Calculated properties

Rb3TaTe2Se2 [Fmm2] by r2SCAN+rVV10 shifted to the HSE06 gap -> static refractive index n(0) 2.18, clamped-ion dielectric permittivity ε(∞) 4.77, refractive index at a wavelength of 589 nm 2.42, static electronic birefringence 0.071, birefringence value (Δn) at λ = 589 nm 0.179, energy at which direct absorption first reaches 1 per micrometre 2.43 eV
Sr4GeAs4 [P4_2/nmc] by r2SCAN+rVV10 -> energy above the convex hull 30 meV atom⁻¹, E_coh 3.84 eV/atom, crystal density 4.59 g/cm³
arsenic(III) oxide [P4_2/n] by r2SCAN+rVV10 -> valence-band separation E_v1 − E_v2 0.00 eV
MgPt4Ge2 [P4_2/mnm] by DFT-r2SCAN -> Im ε_inter at ħω = 3 eV 11, Im ε_inter at ħω = 5 eV 6.7